Calculated properties

Compound, Space group, System, Theory, Remark, Result
Li8N2Te, I41md, "Cl substituting for Te, 1 in 4", r2SCAN+D4, -, theoretical largest eigenvalue gap in the neighborhood of the Fermi level 1.370 eV; theoretical energy gap between occupied and unoccupied states 0.175 eV
orthorhombic RbVO3 (010), Pbcm, thickness t = 11.3 Å, BLYP, -, E_vac − E_VBM 5.75 eV
rhombohedral NaICl2, R-3m, "tellurium dopant on an iodine site, 1-in-7 replacement", TASK, -, cell spin magnetic moment 1 μ_B; highest spin magnetic moment among all atomic sites 0.420 μ_B
Pb3CdTe4, R-3m, "(11-20) surface, 6.7 Å film", HSE06, -, theoretical band gap E_g 0.90 eV
monoclinic Li2MgZrSe2S2, P2/m, -, PET-MAD-S 1.6 (machine-learned potential), -, S-wave velocity of the polycrystalline material 2.961 km s⁻¹; Debye temperature derived from elastic moduli 363.9 K
orthorhombic CoPSe, Pca2_1, "arsenic dopant on a phosphorus site, 1-in-8 replacement", DSH, -, theoretical largest eigenvalue gap in the neighborhood of the Fermi level 1.930 eV; theoretical energy gap between occupied and unoccupied states 1.930 eV
CdO, -, "(10-10) surface slab, roughly 13 Å in thickness, outermost O sites occupied by Te", HSEsol, doubtful: this k-mesh is coarse for a metal, E_vac − E_F 4.23 eV
rhombohedral TlCoB2O6, R-3, "neutral boron vacancy, 30-atom simulation cell", r2SCAN, -, theoretical largest eigenvalue gap in the neighborhood of the Fermi level 0.627 eV; theoretical energy gap between occupied and unoccupied states 0.627 eV
orthorhombic In3Se2S2, Imma, -, PET-MAD-S 1.6 (machine-learned potential), -, Hill shear modulus 15.28 GPa; Hill Young's modulus E_H 42.06 GPa; maximum phonon frequency at Γ (simulation cell) 262.4 cm-1; isotropic Poisson ratio (VRH) 0.377; polycrystalline P-wave velocity 3.852 km s⁻¹; S-wave velocity of the polycrystalline material 1.714 km s⁻¹
monoclinic Tl2HfSe3 (010), P2_1/m, thickness t = 4.0 Å, BLYP, doubtful: it includes the strain energy of another functional's geometry, surface energy γ 0.03 J m⁻²
orthorhombic Hf6CuZn5, Immm, -, PBEsol, -, softest optical mode frequency at q = 0 (negative if unstable) 36.02 cm-1
ScIn3GaN5, R3m, "(11-20) surface, 6.9 Å film", HISS, -, theoretical min. direct gap 2.380 eV
orthorhombic Ti4CuAg5, Amm2, -, PBEsol+DMFT, -, largest long-lived d-shell local moment in the paramagnetic state 0.649 μ_B; largest equal-time local magnetic moment of any d shell 1.787 μ_B; quasiparticle mass renormalisation 1.589
Ti3NbGe5Si3, P2, -, revTPSS, -, density of states within about 0.4 eV of the Fermi energy 0.315 states/eV per atom
hexagonal Mg4Pd2GaAl, P-6m2, -, r2SCAN, -, length of lattice vector a 4.387 Å; unit-cell edge length c 8.628 Å
Y3Cu4Si2, C2/m, -, PBEsol, without LO-TO splitting, highest Γ-point phonon frequency 343 cm-1